First-principles data

Task: estimate the r²SCAN+U result for Ti4O7 [P1, No. 1].
Answer: hole mass (at 26° from the normal to the ac plane) 29 m_e and hole mass (at 16° from [10−1]) 37 m_e

Q: What does r²SCAN+U give for Cs2CoF4 [I4/mmm, No. 139]?
A: The hole mass (in the ab plane) is 17 m_e.